Simulation summary

HSE06@PBE gives a neutral Te interstitial in In8TeSSe6 (space group Cm) (32-atom cell) a calculated maximum bandgap in the neighbourhood of the Fermi energy of 0.682 eV and a calculated HOMO-LUMO gap of 0.682 eV. LDA predicts that Cd substituting for Ga in alpha-Ga2O3 (space group R-3c) (25% Cd) has a calculated maximum bandgap in the neighbourhood of the Fermi energy of 1.968 eV and a calculated HOMO-LUMO gap of 0.000 eV. In the lab, undoped Ga2O3 (α, corundum, R-3c) shows a band gap of 5.1 eV.